Calculations on tetrakis(ethylmethylamido)hafnium adsorbed on a full inhibitor layer of acetylacetone (enol) (bound by Hacac → C5H7O2* + ½ H2; 2.7 per nm²), less one molecule per cell, on bare copper(111) (1.48 nm² cell) with optB88-vdW//r2SCAN+rVV10 (remark: not checked against measurements) yield a molecular adsorption energy (negative if bound) of -1.43 eV.
With r2SCAN+rVV10, we obtain for bis(ethylcyclopentadienyl)ruthenium adsorbed on a full inhibitor layer of butanoic acid (bound by nPrCOOH + OH* → C4H7O2* + H2O; 3.4 per nm²), less one molecule per cell, on amorphous SiO<sub>2</sub> surface with an OH density of 4.1 nm⁻² (1.45 nm² cell) (remark: not checked against measurements; one patch of a glass that a learned potential made; the slab has a lower form) a molecular adsorption energy (negative if bound) of -0.81 eV.
Calculations on HfCl4 adsorbed on a full inhibitor layer of pyridine (bound by pyridine → pyridine*; 2.5 per nm²) on bare ruthenium(0001) (1.57 nm² cell) with optB88-vdW//r2SCAN+rVV10 (remark: not checked against measurements; the inhibitors move aside, over an unknown barrier) yield a molecular adsorption energy (negative if bound) of -1.11 eV.
Calculations on ethanethiol adsorbed on bare (100) face of TiN (1.16 nm² cell) with rev-vdW-DF2//r2SCAN+rVV10 (remark: not checked against measurements) yield a molecular adsorption energy (negative if bound) of -0.76 eV.
With r2SCAN+rVV10, we obtain for bis(cyclopentadienyl)ruthenium adsorbed on a full inhibitor layer of acetylacetone (enol) (bound by Hacac + NH2* → C5H7O2* + NH3; 3.4 per nm²) on a-Si<sub>3</sub>N<sub>4</sub> with an areal density of 4.3 per nm² for NH<sub>2</sub> and 4.3 per nm² for NH (1.16 nm² cell) (remark: not checked against measurements; one patch of a glass that a learned potential made; the slab has a lower form) a molecular adsorption energy (negative if bound) of -0.64 eV.
Calculations on bis(cyclopentadienyl)ruthenium adsorbed on AlN(0001) with 3/4 ML NH<sub>2</sub> and 1/4 ML NH<sub>3</sub> on the top-layer Al atoms (1.00 nm² cell) with rev-vdW-DF2//r2SCAN+rVV10 (remark: not checked against measurements; the polar slab has an unscreened field) yield a molecular adsorption energy (negative if bound) of -0.47 eV.
Calculations on H2 adsorbed on amorphous TiO2 with 4.1 OH per nm², carrying the product of O-H* + MoF6 → O-MoF5* + HF (with that O pulled off the surface in the product's settled form) (1.46 nm² cell) with ωB97M-V//r2SCAN+rVV10 (remark: not checked against measurements; one patch of a glass that a learned potential made; the precursor's own reaction is doubtful; the reference surface relaxed to a lower form) yield a molecular adsorption energy (negative if bound) of -0.03 eV.
With r2SCAN+rVV10, we obtain for MoOCl4 adsorbed on a full inhibitor layer of butylphosphonic acid (bound by BuPO3H2 → PC4H10O3* + ½ H2; 5.9 per nm²), less one molecule per cell, on bare Mo(110) (1.54 nm² cell) (remark: not checked against measurements; the adsorbed precursor is ionized, so this holds only at about one per cell; the reference layer relaxed to a lower form) a molecular adsorption energy (negative if bound) of -2.65 eV.